DFT results

Ta4CuIrAl4 intermetallic (Amm2, no. 38) by PET-OMat-S (machine-learned potential) → lowest ω_opt(Γ) (< 0 if imaginary) 78.25 cm^-1
CdZn6Te7 (R3m) by DFT-PBEsol → lowest ω_opt(Γ) (< 0 if imaginary) 21.27 cm^-1
strontium osmium oxide SrOs2O6 (P-31m, no. 162) by DFT (r2SCAN) → lowest ω_opt(Γ) (< 0 if imaginary) 101.8 cm^-1
Zr3Pd4Sb4 (I-42m) by PET-OMAD-S (machine-learned potential) → lowest ω_opt(Γ) (< 0 if imaginary) 85.16 cm^-1
TiWCu intermetallic (P4/nmm, no. 129) by DFT-PBEsol → lowest ω_opt(Γ) (< 0 if imaginary) 110.9 cm^-1, ρab (phonon-limited, 300 K) 11.05 micro-ohm cm, c-axis electron-phonon resistivity at 300 K 20.77 micro-ohm cm, electron-phonon interaction constant lambda 0.255, electronic mean free path at T = 300 K 9.845 nm
hexagonal iron germanide by HISS → lowest ω_opt(Γ) (< 0 if imaginary) 91.78 cm^-1
Hf2TiZr6Ag3 intermetallic (Cmmm, no. 65), -1.5% biaxial strain parallel to (001) by SevenNet-l3i5 (machine-learned potential) → lowest ω_opt(Γ) (< 0 if imaginary) 73.38 cm^-1
AlCoCuNi intermetallic (Pmmm, no. 47) by DFT (r2SCAN) → lowest ω_opt(Γ) (< 0 if imaginary) 148.0 cm^-1